DFT results

## CaSnCd<sub>2</sub>O<sub>4</sub> in Aem2
GGA-PBEsol results
remark: doubtful
ΔE vs. Pmm2 order: -44.66 meV/atom

## CdHgSSe in P222<sub>1</sub>
PBE0 results
remark: doubtful: it includes the strain energy of another functional's geometry
ΔE vs. Pmm2 order: -0.009 meV/atom

## Mg<sub>2</sub>HgZnSeTe<sub>3</sub> in Amm2
DFT-LDA results
remark: doubtful: it includes the strain energy of another functional's geometry
ΔE vs. Pmm2 order: -23.63 meV/atom

## ordered Zn<sub>0.75</sub>Hg<sub>0.25</sub>Se in Fmm2, ordered Aem2 structure
GGA-PBEsol results
ΔE vs. Pmm2 order: -2.873 meV/atom